First-principles data

Crystal & Symmetry & Case & Functional & Remark & Result \\
\hline
unsupported 6-cation-layer HfO2 (100) slab cleaved from the centrosymmetric orthorhombic Pbcn phase & - & indexed on a 4.9 × 5.7 × 5.2 Å cell, at +1.5% biaxial strain, bare & r²SCAN+rVV10 & not checked against measurements & average surface M–O_2c bond length 1.96 Å; average Bader charge of surface O_2c -1.22 e; average surface M–O_3c bond length 2.08 Å; average Bader charge of surface O_3c -1.30 e \\
interstitial Cl in amorphous In-Ga oxide (In:Ga = 1:1) & - & at a site where it rests at charge -1 as a chloride ion, with Cl bonded to Ga at 2.51 Å, In at 2.74 Å, In at 2.79 Å, Fermi level at the conduction band minimum, against ½Cl2 & HSE06 (relaxed in HSE06) & a learned potential made the glass; not checked against measurements; one site in one model & E_f (q = -1) -0.36 eV \\
quartz (SiO2) & P3221, No. 154 & silicon-site iron (FeSi), in its lowest form at each charge & DFT-r2SCAN & the supercell may bias an open shell's anisotropy; not checked against measurements & lowest principal elastic dipole moment at charge 0 (positive sign: defect expands the lattice) -0.1 eV; intermediate principal elastic dipole component, charge 0 (sign convention: positive = expansive) 1.7 eV; largest principal value of the elastic dipole tensor in charge state 0 (positive for lattice expansion) 4.0 eV \\
hydrogenated amorphous silicon carbonitride (a-SiCN:H, 21 at.% H, Si46N32C26H28 cell) & - & reaction Si-H + HF → Si-F + H2 of one molecule with one Si-H bond, at one 1.48 Å bond picked for a low product, with the attacked Si bonded to 1 H and 3 N, and the leaving H to 1 Si, in the product & r²SCAN+rVV10 & the glass is a bond-switching model & distance between the attacked Si and the F of the molecule 1.61 Å \\
TiAl & P4/mmm, No. 123 & suspended 0.45 nm diameter [001]-oriented nanowire, indices of the four-atom cell, 4 atoms per repeat, as Al2Ti2 & DFT-r2SCAN & magnetic here, unlike the bulk, perhaps spuriously & average bond length change upon relaxation from the ideal cut -6.2 %; maximum internuclear distance across the wire 2.6 Å \\
AlN & - & nitrogen-site carbon (CN), net spin 0 μB at charge +3 and 1 μB at charge +2 & DFT-r2SCAN & one charge is never the lowest (negative U); the spin is unsure; one charge would lose its carrier to a band; such barriers missed their lab check, and real ones can be far lower & Eb,p (classical, CC diagram, q = +2 before capture) 0.43 eV; Marcus hole-capture barrier, q = +2 0.40 eV \\
gas-phase dissociative ionization e⁻ + HNsBu2 → NsBu2 + H⁺ + 2 e⁻ & - & parent molecule: di-sec-butylamine & B2GP-PLYP-D3(BJ)//ωB97X-D3(BJ) & this method's mean absolute error is over its lab check's limit & thermochemical onset at 0 K 17.41 eV \\
surface decomposition of CH4* to CH3* + H* on the Si termination of tetragonal-phase MoSi2(112) & - & - & harmonic transition-state theory on optB88-vdW//rev-vdW-DF2 & the same calculation in rev-vdW-DF2 missed its lab check on barriers & 200 °C forward rate constant, log10(k/s⁻¹) -4.7; 300 °C forward rate constant, log10(k/s⁻¹) -2.2; 400 °C forward rate constant, log10(k/s⁻¹) -0.3; log10 of the reverse reaction rate per site in s⁻¹ at unit coverages and 300 °C -6.6; log10 of the reaction probability per incident gas molecule at 300 °C -13.1 \\
polar orthorhombic (Pca21) ZrO2 with La on 12.5% of the cation sites, Ti on 6.25% of the cation sites and compensating vacancies on 3.12% of the O sites & - & stress-free, one quasi-random Zr26La4Ti2O62 cell, single domain, axis 1 the long one and 3 along the polarization as counted from fluorite & r²SCAN+rVV10 & not checked against measurements; the polar phase is strongly distorted & elastic stiffness coefficient c11 (Voigt notation) 287 GPa; elastic stiffness coefficient c22 (Voigt notation) 359 GPa; elastic stiffness coefficient c33 (Voigt notation) 348 GPa; elastic stiffness coefficient c23 (Voigt notation) 127 GPa; elastic stiffness coefficient c13 (Voigt notation) 95 GPa; elastic stiffness coefficient c12 (Voigt notation) 135 GPa \\
NiSi & Pnma, No. 62 & aluminum diffusion via vacancies, on Si's site, paired with a vacancy of Si, axes b < a < c & PBEsol on r²SCAN geometries & not checked against measurements; an upper bound; activation energies built on it missed their lab check & migration barrier Em (∥ [010]) 1.45 eV; upper bound on the barrier to 3D long-range migration, Em 1.73 eV; highest saddle-point energy for solute jumps, relative to the most stable solute–vacancy pair 0.59 eV \\
hydroxylated tetragonal SrTiO3(001), SrO-ended, with 3.3 OH that bridge two Sr and 3.3 lattice OH per nm² & - & etch step HBr(g) → Br (on 2 Sr) + H (on 1 O) (HBr splitting its H-Br bond, starting over Sr and O), 1.21 nm² cell & ωB97M-V//r²SCAN+rVV10 & not checked against measurements; the surface is metastable, as it has a lower form & energy of the product relative to the separated reactants -2.23 eV; reaction energy ΔE for the same dissociation step (most stable product found relative to the isolated reactants, possibly bonded differently than in the equation) -2.31 eV \\
HfZrO4 & Pc, No. 7 & carbon diffusing interstitially, an ordered alloy, path: the lowest for long-range travel along one line, charge -2 & DFT-HSE06 & a rival form or path lies close; not checked against measurements & activation volume for migration (positive when the barrier increases with pressure) -2.5 Å3; dE_m/dε for in-plane biaxial strain, (001) plane (ε > 0 in tension) -24 meV/%; strain derivative of the migration barrier for uniaxial stress along [100] (tensile strain positive) -18 meV/% \\
P21/c Hf0.5Zr0.5O2 with 3.12% of the cations replaced by C & - & stress-free, one quasi-random Zr16Hf15CO64 cell & DFT-r2SCAN & not checked against measurements & shortest lattice parameter of the pseudocubic cell 5.151 Å; intermediate pseudocubic lattice constant 5.187 Å; longest pseudocubic axis 5.323 Å \\
hydrogenated amorphous silicon carbonitride (a-SiCN:H, 39 at.% H, Si36N22C28H54 cell) & - & reaction Si-H + HF → Si-F + H2 of one molecule with one Si-H bond, at one 1.49 Å bond picked as typical, with the attacked Si bonded to 1 H and 3 C, and the leaving H to 1 Si, at the transition state & r²SCAN+rVV10 & the glass is a bond-switching model & wavenumber of the imaginary mode with the remaining glass immobilised 732 cm^-1; separation between the Si under attack and the departing H 1.73 Å; distance between the attacked Si and the F of the molecule 2.19 Å; distance d(F–H) between the molecule's F and the H being transferred 1.17 Å; H–H distance between the leaving and transferred atoms 0.97 Å \\
amorphous multicomponent oxide with In, Ga and Zn cations in a mole ratio of 2:1:1 & - & Zn atom (bonded to 4 O; 2.84 Å from the defect) at interstitial H (charge -1; as a hydroxyl; nearest metals In at 2.5 Å, In at 2.7 Å, Zn at 2.8 Å, Zn at 2.8 Å and In at 2.9 Å) & LAK on r²SCAN geometries & such values missed their lab check; a learned potential made the glass; the structure isn't a minimum in HSE06; metals trap two of the electrons, and in HSE06 such forms are almost never as stable as charge +1; includes a lasting rearrangement of the glass & ⁶⁷Zn quadrupole coupling C_Q (eQV_zz/h) 32.1 MHz \\
B2 on Si-terminated NiSi2(111) & - & - & rev-vdW-DF2 & - & net atoms-in-molecules (AIM) charge of the adsorbate -1.31 e; work function shift on adsorption at 1 adsorbate per 1.15 nm² 0.22 eV; highest-frequency harmonic mode of the adsorbate 1185 cm^-1 \\
gaseous RuMe & - & name: methylruthenium & ωB97M-V//ωB97X-D3(BJ) & not checked against measurements & ionisation energy (vertical) 7.53 eV \\
substitutional Ta on one Si site 4.4 Å below the Si-terminated C54-TiSi2(111) surface & - & axes a < b < c & RPBE on rescaled rev-vdW-DF2 geometries & the same calculation in rev-vdW-DF2 missed its lab check on pure metals; the clean surface is partly reconstructed & substitution energy of Ta for Si relative to bulk Ta and bulk Si 1.49 eV \\
polar orthorhombic (Pca2_1) Hf0.5Zr0.5O2, Al on 3.12% of cation sites, Y on 3.12% of cation sites, compensating O vacancies on 1.56% of O sites & - & stress-free, one quasi-random Hf15Zr15AlYO63 cell & r²SCAN+rVV10 & not checked against measurements & unit-cell edge length a 5.255 Å; lattice constant b 5.049 Å; c-axis lattice parameter 5.080 Å \\
the reaction CH2C(C)CH2* → CH2CC* + CH2* on Ru(10-11) & - & - & rev-vdW-DF2 & not checked against measurements & ΔrE for separately adsorbed species -0.06 eV \\
ZnO & - & zinc-site strontium (SrZn) & DFT-HSE06 & - & minimum Sr–O interatomic distance in charge state 0 2.26 Å; magnitude of the Sr displacement from its lattice site for defect charge 0 0.01 Å \\
zinc-blende SiGe & F-43m, No. 216 & complex formed by an oxygen interstitial and an oxygen interstitial (O_i–O_i), an ordered alloy, in its lowest form at each charge & DD-r²SCAN & not checked against measurements & lowest principal elastic dipole moment at charge 0 (positive sign: defect expands the lattice) 5.1 eV; intermediate principal elastic dipole component, charge 0 (sign convention: positive = expansive) 11.0 eV; largest principal value of the elastic dipole tensor in charge state 0 (positive for lattice expansion) 17.3 eV \\
gas-phase dissociative ionization e⁻ + THF → C4H7O⁺ (SMILES [CH]1CCCO1) + H + 2 e⁻ & - & parent molecule: tetrahydrofuran & B2GP-PLYP-D3(BJ)//ωB97X-D3(BJ) & this method's mean absolute error is over its lab check's limit & thermochemical onset at 0 K 10.00 eV \\
gas-phase ion-pair formation e⁻ + Ga(dmae) → Ga⁺ + dmae⁻ + e⁻ & - & dmae: 2-dimethylaminoethoxo & B2GP-PLYP-D3(BJ)//ωB97X-D3(BJ) & not checked against measurements & thermochemical onset at 0 K 8.75 eV \\
the reaction Ta(N(CH3)2)* → Ta* + N(CH3)2* on N-terminated ε-TaN(10-11) & - & - & rev-vdW-DF2 & - & TS Ta···N distance (bond cleavage) 3.00 Å; ν_imag of the transition state (magnitude, slab frozen) 102 cm^-1; Q_ads^TS (Bader, net) 0.42 e; ΔZPE‡ (forward) -0.01 eV \\
interstitial H atom in the vicinity of the a-HfO2/a-InGaZnO4 interface & - & 3.7 Å into the amorphous HfO2 from interface 2, bonded to 1 O at charge +1, bonded to 2 Hf at charge -1, Fermi level at the VBM of amorphous InGaZnO4, against H2 molecules & HISS & one site in one model; its depth differs with its charge; not checked against measurements & E_f (q = -1) 4.99 eV \\
H/Si(100)-(2×1) with one H at each end of every dimer & - & reaction Si-H* + AlMe2(OiPr) → Si-Me* + AlHMe(OiPr) (ligand's swap with surface hydrogen), 1.18 nm² cell & r²SCAN+rVV10 & its k-points omit Γ, so the gap may be too wide & lowest unoccupied eigenvalue of the final-state slab (E_vac = 0, any gas-phase product removed) -3.41 eV \\
[Ta(C6H6O7)(OH)3(H2O)] = [Ta(C6H5O7)(OH)3]⁻ + H2O + H⁺ in water & - & ligand, in any protonation state: citrate & ωB97M-V/C-PCM//B3LYP-D4 with no outer waters and a literature proton hydration energy & the same calculation in ωB97M-V/SMD missed its lab check & acid ionization constant (pK_a) at 25 °C -5.8 \\
amorphous multicomponent oxide with In, Ga and Zn cations in a mole ratio of 10:1:1 & - & In atom (bonded to 5 O; 3.28 Å from the defect) at an O vacancy (charge +2; the missing O was bonded to 3 In and 1 Zn; nearest metals In at 2.5 Å, In at 2.5 Å, In at 2.6 Å, Zn at 2.7 Å and In at 3.3 Å) & LAK on r²SCAN geometries & such values missed their lab check, which had only other elements; a learned potential made the glass & indium-115 quadrupolar coupling C_Q 141 MHz \\
clean molybdenum (110) surface & - & ordered monolayer of the thiol C12H23F3S (R-SH → RS* + ½ H2, R = 12,12,12-trifluorododecyl) & BEEF-vdW on rev-vdW-DF2 geometries & not checked against measurements; a small difference, which magnifies errors & energy change per molecule added on taking the packing density from 3.58 to 4.09 per nm² (negative if energy is released) -2.6 eV; energy change per molecule added on taking the packing density from 4.09 to 4.77 per nm² (negative if energy is released) -2.1 eV \\
MgO & - & complex formed by magnesium-site boron and oxygen-site nitrogen (BMg–NO), in its lowest form at each charge & DFT-HSE06 & not checked against measurements & Fermi level above EV at which the stable charge state changes between 0 and -2, for a hydrostatic volume change of -1.5% 6.320 eV; Fermi level above EV at which the stable charge state changes between 0 and -2, for a hydrostatic volume change of +1.5% 6.126 eV; (0/-2) transition level above the valence band maximum under -2% biaxial (001) in-plane strain, for the lowest-energy orientation 6.312 eV; (0/-2) transition level above the valence band maximum under +2% biaxial (001) in-plane strain, for the lowest-energy orientation 5.950 eV; defect level E(0/-2) − Ev in the most stable orientation, uniaxially stressed along [110] to -1% strain 6.236 eV; defect level E(0/-2) − Ev in the most stable orientation, uniaxially stressed along [110] to +1% strain 6.125 eV \\
the aqueous cleavage of the Si-O bond of Si(OSiH3)3-OH (a cluster model of SiO2) by HF & - & 3 further explicit waters, etchant at 1 mol/L, associative path & DLPNO-CCSD(T)/CBS//B3LYP-D4 plus ωB97M-V/SMD solvation & this method missed its lab check & ΔG‡ at 25 °C (maximum rise in G from the reactants or any prior minimum) 73.2 kJ/mol; log10 of the Eyring rate constant per bond (s⁻¹) at 25 °C and 1 M etchant 0.0 \\